DFT results

## SiH3(NMe2) adsorbed on amorphous Si3N4 with 4.3 NH2 and 4.3 NH per nm², coverage 0.86 per nm², intact
rev-vdW-DF2//r²SCAN+rVV10 results
remark: not checked against measurements; one small patch, and a learned potential made the glass; the surface is metastable, as it has a lower form
adsorption energy (negative if bound): -0.55 eV

## MgCp2 adsorbed on bare α-Al2O3(0001), coverage 0.73 per nm², intact
rev-vdW-DF2//r²SCAN+rVV10 results
remark: not checked against measurements; partly dissociated, with a bond stretched by over 18%
adsorption energy (negative if bound): -3.32 eV

## SiH4 on a Si(100)-(2×1) slab whose dimer atoms each carry one Cl, coverage 0.85 per nm², intact
rev-vdW-DF2//r²SCAN+rVV10 results
remark: not checked against measurements
adsorption energy (negative if bound): -0.13 eV

## O3 adsorbed on chlorinated rutile TiO2(110), with 2.6 terminal Cl and 2.6 bridging Cl per nm², coverage 0.87 per nm², intact
rev-vdW-DF2//r²SCAN+rVV10 results
remark: not checked against measurements; depends on the slab's thickness
adsorption energy (negative if bound): -0.72 eV

## aniline adsorbed on amorphous SiO2 with 4.1 Si-CH3 per nm², coverage 0.69 per nm², intact
CCSD(T)-corrected RPA+rSE//r²SCAN+rVV10 results
remark: not checked against measurements; the cluster correction is less sure than usual; one small patch, and a learned potential made the glass
adsorption energy (negative if bound): -0.72 eV

## tris(N,N'-diisopropylformamidinato)yttrium adsorbed on bare Cu(111), coverage 0.67 per nm², intact
vdW-DF2 results
remark: the same calculation in r2SCAN+rVV10 missed its lab check
adsorption energy (negative if bound): -0.96 eV

## MoBr3 adsorbed on Mo(110) precovered with 8.0 N per nm², 1.12 nm² cell
r²SCAN+rVV10//rev-vdW-DF2 results
remark: the same calculation in rev-vdW-DF2 missed its lab check on clean surfaces; an adsorbed state may be short-lived
adsorption energy (negative if bound): -4.05 eV

## H2O2 adsorbed on Si0.5Ge0.5(100)-(2×1), with one H on each dimer atom, coverage 0.82 per nm², intact
ωB97M-V//r²SCAN+rVV10 results
remark: not checked against measurements; one random arrangement of the alloy; at best metastable, as a reacted form is lower in r2SCAN+rVV10
adsorption energy (negative if bound): -0.31 eV

## HCOOH_ads on ruthenium (10-11)
r²SCAN+rVV10//rev-vdW-DF2 results
remark: the same calculation in rev-vdW-DF2 missed its lab check
adsorption energy (negative if bound): -1.36 eV
formation energy (against H2O(g), CH4(g) and H2(g)): 0.90 eV

## Si2H6* on Co/Si-terminated CoSi(100)
r²SCAN+rVV10//rev-vdW-DF2 results
remark: the same calculation in rev-vdW-DF2 missed its lab check; some starts fell apart, so it may be short-lived; the slab's lower magnetic state isn't used
adsorption energy (negative if bound): -2.67 eV
formation energy (against SiH4(g) and H2(g)): -2.54 eV

## CH3_ads on iridium (111)
RPBE//rev-vdW-DF2 results
remark: the same calculation in rev-vdW-DF2 missed its lab check
adsorption energy (negative if bound): -1.69 eV
formation energy (against CH4(g) and H2(g)): 0.68 eV

## SiH3N(CH3)2 on Si-terminated NbSi2(10-12)
RPBE//rev-vdW-DF2 results
remark: the same calculation in rev-vdW-DF2 missed its lab check; some starts fell apart, so it may be short-lived
adsorption energy (negative if bound): -0.55 eV
formation energy (against CH4(g), NH3(g), SiH4(g) and H2(g)): 1.58 eV